Computed values

At the r2SCAN+rVV10 level, Ba_{Cd} in wurtzite CdS in #186 shows a QTAIM charge of the Ba atom with the defect in the 0 charge state of 1.47 e.